DFT-r2SCAN gives volume diffusion of tin in copper (remark: this method missed its lab check) a migration barrier of the pair of substitutional Sn and a vacancy on Cu sites of 0.86 eV.

RPBE predicts that Sn diffusion along the Cu(111)/O-terminated α-quartz SiO$_{2}$(0001) coincidence interface (4:1 supercell match, relative rotation 0°, with the strain (2.8% and 2.8%) applied to SiO$_{2}$) (remark: the same calculation in r2SCAN missed its lab check; an idealized interface) has a migration barrier of the pair of substitutional Sn and a vacancy on Cu sites (along [-101]) of 1.18 eV, a migration barrier of the pair of substitutional Sn and a vacancy on Cu sites (along [1-21]) of 1.18 eV, a migration barrier of the Sn interstitial or interstitialcy (along [-101]) of 1.21 eV and a migration barrier of the Sn interstitial or interstitialcy (along [1-21]) of 1.21 eV.